First-principles data

formula	system	functional	remark	result
an interstitial O2 molecule in amorphous Ga-Zn oxide (Ga:Zn = 1:5)	at a site beside a void where it rests at charge 0 as a triplet O2 molecule, with O bonded to no metal, and O bonded to Zn at 2.47 Å, Fermi level at the conduction band minimum, against O2 gas	DD-PBE0	a learned potential made the glass; not checked against measurements, and a related check on crystals missed; without dispersion; one site in one model	formation energy (charge 0) 1.20 eV; formation energy (charge -1) -0.22 eV
V_O near the interfaces of SiO₂ on polar-terminated GaN	interface 1, GaN (0001) (Ga face)/amorphous SiO₂, d = 4.4 Å into the SiO₂, site bonded to 2 Si atoms, Fermi level at the VBM of GaN, against O₂ molecules	hybrid DFT (HSE06)	one site in one model; the defect moves or rebonds away from this site; not converged with the cell's size; not checked against measurements	formation energy (charge +2) -1.76 eV
Si2 adsorbed on Al-terminated Al3Ti(110)	-	optB88-vdW//rev-vdW-DF2	the same calculation in rev-vdW-DF2 missed its lab check	formation energy (against SiH4(g) and H2(g)) -0.11 eV
MoO adsorbed on Si-terminated tetragonal MoSi2(112)	-	optB88-vdW//rev-vdW-DF2	the same calculation in rev-vdW-DF2 missed its lab check	formation energy (against Mo(s), H2O(g) and H2(g)) -0.71 eV
cyclo-C(C)CCHCHCH adsorption structure on NiSi(111) with Ni/Si surface termination	-	optB88-vdW//rev-vdW-DF2	the same calculation in rev-vdW-DF2 missed its lab check; the surface itself rearranges	formation energy (against CH4(g) and H2(g)) 7.28 eV
N on O's site in amorphous In-Zn oxide (In:Zn = 5:1)	at an O site originally bonded to Zn at 1.90 Å, In at 2.09 Å, In at 2.22 Å, Fermi level at the conduction band minimum, against ½N2 and ½O2	DD-PBE0	a learned potential made the glass; not checked against measurements, and a related check on crystals missed; a single hole may be bound too weakly; one site in one model	formation energy (charge 0) 4.50 eV
O interstitial near the SiO₂/Si₃N₄ interface	1.9 Å into the amorphous SiO2 from interface 1, bonded to 2 Si at charge +2, bonded to 2 Si at charge -2, Fermi level at the VBM of amorphous Si3N4, against O2 molecules	DFT (r2SCAN)	one site in one model; includes a wider rearrangement of the stack; the defect moves or rebonds away from this site; not converged with the cell's size; not checked against measurements	formation energy (charge +2) -0.87 eV; formation energy (charge +1) -1.23 eV
Ta(HF)(NH)/ε-TaN(101̄1) (N-terminated surface)	-	RPBE//rev-vdW-DF2	the same calculation in rev-vdW-DF2 missed its lab check; some starts fell apart, so it may be short-lived	formation energy (against Ta(s), HF(g), NH3(g) and H2(g)) -0.40 eV
atomic H adsorbed on Ir(111) precovered with 23.6 B per nm²	1.61 nm² cell	RPBE//rev-vdW-DF2	the same calculation in rev-vdW-DF2 missed its lab check on clean surfaces; the search may have missed a lower arrangement of the layer	formation energy (against H2(g)) -0.64 eV
adsorbed CHCHCHCHCCC on Mo(110)	-	optB88-vdW//rev-vdW-DF2	the same calculation in rev-vdW-DF2 missed its lab check	formation energy (against CH4(g) and H2(g)) 5.85 eV
single F-for-O substitution in an amorphous oxide with cation composition In:Ga:Zn = 5:1:6	mean of 4 sites, defect anion surrounded by 2 In and 1 Zn, Fermi energy at the conduction band edge, with respect to 1/2 F₂ and 1/2 O₂	hybrid DFT (HSE06)	a learned potential made the glass; not checked against measurements; some sites trap no further electrons; some of its traps are shallow in r2SCAN, and may ionise in a larger cell	formation energy (charge -1) 0.82 eV
F on O's site in amorphous In-Ga-Zn oxide (In:Ga:Zn = 2:2:1)	at an O site originally bonded to Ga at 1.83 Å, Ga at 1.87 Å, In at 2.19 Å, Fermi level at the conduction band minimum, against ½F2 and ½O2	DFT (r2SCAN)	a learned potential made the glass; not checked against measurements; one site in one model	formation energy (charge +1) -0.86 eV
N_O defect in melt-quenched amorphous InGaZnO₄ (quench rate: 270 K/ps)	O site originally coordinated by Zn (1.93 Å) and two In (2.06, 2.13 Å), EF at the CBM, referenced to ½N₂ and ½O₂	DFT (r2SCAN)	a learned potential made the glass; not checked against measurements, and a related check on crystals missed; one site in one model	formation energy (charge -1) 4.90 eV
Ti(CH3NCH2)(N(CH3)2)2Cp adsorbed on Al-terminated γ-TiAl(110)	-	r2SCAN+rVV10//rev-vdW-DF2	the same calculation in rev-vdW-DF2 missed its lab check; the slab's lower magnetic state isn't used	formation energy (against Ti(s), CH4(g), NH3(g) and H2(g)) 9.94 eV
substitutional nitrogen impurity (N_O) in an amorphous oxide of In and Zn in the atomic ratio 1:2	O site, pre-defect bonds 1.95/1.98 Å to Zn and 2.17/2.28 Å to In, EF = EC, vs. ½N₂ and ½O₂	DFT (r2SCAN)	a learned potential made the glass; not checked against measurements, and a related check on crystals missed; a single hole may be bound too weakly; one site in one model	formation energy (charge 0) 4.61 eV
CH3O adsorbed on Si-terminated NiSi2(111)	-	rev-vdW-DF2	this method missed its lab check	formation energy (against CH4(g), H2O(g) and H2(g)) -0.14 eV